DFT results

GAM run on Pb4S3O5 in P1, No. 1 (remark: doubtful: it includes the strain energy of another functional's geometry) finished: E_f = -0.21 eV/atom
HSE06+D3(BJ) run on ZnGa2SiO6 in P-3m1, No. 164 (remark: doubtful: it includes the strain energy of another functional's geometry) finished: E_f = -1.89 eV/atom
TPSS run on Al6BSb7 in R3m, No. 160 (remark: doubtful: it includes the strain energy of another functional's geometry) finished: E_f = 0.03 eV/atom
r2SCAN meta-GGA run on β-MoB2 finished: E_f = -0.45 eV/atom [observed: MoB2 (hexagonal, P6/mmm): formation enthalpy = -96.2 kJ/mol (298 K)]
DFT (PBEsol) run on Cu3Al3SiSe8 in P-4, No. 81 finished: E_f = -0.56 eV/atom
r²SCAN+rVV10+SOC run on CsK2InCl6 in R3 finished: E_f = -1.97 eV/atom
HSE06 hybrid DFT run on TaCu3Al2 intermetallic in P4/mmm, No. 123 (remark: doubtful: it includes the strain energy of another functional's geometry) finished: E_f = -0.15 eV/atom
rSCAN run on Cs2LiAlCl6 (cesium lithium aluminum chloride) in Fm-3m, No. 225 (remark: doubtful: it includes the strain energy of another functional's geometry) finished: E_f = -2.07 eV/atom
r²SCAN+rVV10 run on Zn2Ga2S5 (zinc gallium sulfide) in P-3m1, No. 164 (remark: doubtful: it includes the strain energy of another functional's geometry) finished: E_f = -0.83 eV/atom
HSE06 hybrid DFT run on Ag4CdN2 (silver cadmium nitride) in R-3m, No. 166 (remark: doubtful: it includes the strain energy of another functional's geometry) finished: E_f = 0.99 eV/atom
PET-OMAD-S (machine-learned potential) run on In3Ga5P8 in R3m finished: E_f = -0.30 eV/atom
PET-MAD-S 1.6 (machine-learned potential) run on MgCdHgS3 (magnesium cadmium mercury sulfide) in Imm2, No. 44 finished: E_f = -0.91 eV/atom
r²SCAN+rVV10 run on CaAuC2 in Amm2 finished: E_f = 0.15 eV/atom
r²SCAN+SOC run on Zn3Se2Te in P3m1, No. 156 finished: E_f = -0.72 eV/atom
HSE06 hybrid DFT run on TiNb intermetallic in Imma, No. 74 finished: E_f = 0.09 eV/atom
DFT-LDA run on In2Al5As6P in R3m finished: E_f = -0.41 eV/atom
mBEEF run on Ga2Al2P3Sb in R3m, No. 160 finished: E_f = -0.44 eV/atom
DFT (PBEsol) run on LuScSi2O7 in C2, No. 5 finished: E_f = -3.29 eV/atom
HSE06 hybrid DFT run on CdGe2SeTe2 in P3m1, No. 156 (remark: doubtful: it includes the strain energy of another functional's geometry) finished: E_f = -0.20 eV/atom
PET-OMAD-S (machine-learned potential) run on TiSi3C4 in P3m1, No. 156 finished: E_f = -0.16 eV/atom
MACE-MPA-0 (machine-learned potential) run on Zr2ZnGe in P4/mmm finished: E_f = -0.40 eV/atom
WC run on W3TiC4 (tungsten titanium carbide) in P-6m2, No. 187 (remark: doubtful: it includes the strain energy of another functional's geometry) finished: E_f = -0.24 eV/atom
r2SCAN meta-GGA run on BaSrPdZn intermetallic in R3m, No. 160 finished: E_f = -0.47 eV/atom
rMS-RPBEl run on SrMg5As4 in P-3m1 finished: E_f = -0.81 eV/atom